| Compound | Symmetry | experiment | Functional | Incompressibility [GPa] |
|---|---|---|---|---|
| siderite (FeCO<sub>3</sub>) | R-3c | bulk modulus 117 GPa | PBE0, Reuss's bound, as under hydrostatic pressure | 114 |